Q: What does r2SCAN give for Ni2Cu2Be3Si (Pn-3m)?
A: The magnetic moment per atom is 0.00 μB per atom.

Q: What does r2SCAN give for Al (Fm-3m)?
A: The magnetic moment per atom is 0.00 μB per atom.

Task: estimate the r2SCAN result for La3Ga5HfO14 (No. 150).
Answer: magnetic moment per atom 0.00 μB per atom

Q: What does r2SCAN give for VBO4 (No. 14)?
A: The magnetic moment per atom is 0.00 μB per atom.

Q: What does r²SCAN+rVV10 give for Sb7Te (No. 166)?
A: The magnetic moment per atom is 0.00 μB per atom.

Task: estimate the vdW-DF-cx result for CaMgSi (No. 129).
Answer: magnetic moment per atom 0.00 μB per atom

Task: estimate the r2SCAN result for AgScTi2Te6 (No. 162).
Answer: magnetic moment per atom 0.00 μB per atom

Q: What does r²SCAN+rVV10 give for Sn4Sb2Te (No. 166)?
A: The magnetic moment per atom is 0.00 μB per atom.